Eu2HgBi [Fm-3m] was studied in GGA-PBE, where its E_form equals -0.7 eV/atom.